Computed values

Calculations on In2Ga2NAs3 (space group Cm) with vdW-DF-C09 yield a ΔH_f of -0.19 eV atom⁻¹.
With PET-OMat-S (machine-learned potential), we obtain for rhombohedral Pt2CoTi3Ge3 (space group R32) a ΔH_f of -0.69 eV atom⁻¹.